- trigonal ordered Si0.5Sn0.5 (P3m1, #156), (0001) biaxial strain, ε∥ = -2.25%, ε⊥ = 0: B1WC calculated VBM–CBM gap 1.12 eV
- tetragonal Cu2Nb (I4/mmm, #139), cell parameters taken from MoCu2: MACE-MPA-0 (machine-learned potential) bulk modulus 181 GPa
- MgLaPd2 (R-3m): PET-MAD-S 1.6 (machine-learned potential) minimum optical phonon frequency ω_min at the Γ point (imaginary modes negative) 89.11 cm-1
- Ta4FeCu3 (P4/mmm), on the lattice of Zr4FeCu3: LDA net magnetization 0.14 μB/atom
- NbMo2S3Se3 (P3m1), -1% uniaxial strain along [1-100]: GFN1-xTB (tight binding) (remark: doubtful: it relaxed to a cell whose proportions differ from the given one's by over 8%) atomic volume 17.8 Å³ per atom
- monoclinic NaO4TlZn3 (Cm, #8): MACE-MPA-0 (machine-learned potential) atomic volume 14.7 Å³ per atom
- trigonal MnNiO8Te2 (P-3m1, #164): PBEsol (remark: without LO-TO splitting) highest-frequency Γ mode without LO–TO splitting 820 cm-1
- tetragonal BaGa2InZn (I-4m2, #119): SOGGA formation energy per atom -0.40 eV per atom
- tetragonal Co2Ge2Ni (P4/mbm, #127): GAM formation energy per atom -0.19 eV per atom
- trigonal AlCu2GaO4 (P-3m1, #164), under biaxial strain of -0.8% in the (0001) plane: PET-MAD-S 1.6 (machine-learned potential) atomic volume 10.3 Å³ per atom
- trigonal In2SSnTe2 (P3m1, #156), cell parameters taken from In2GeSTe2: r2SCAN average DOS within approximately ±0.2 eV of the Fermi level 0.423 states/eV per atom
- trigonal GeS7Se3Sn4 (P3m1, #156): PET-OMAD-S (machine-learned potential) (remark: doubtful: it includes the strain energy of another functional's geometry) formation energy per atom -0.36 eV per atom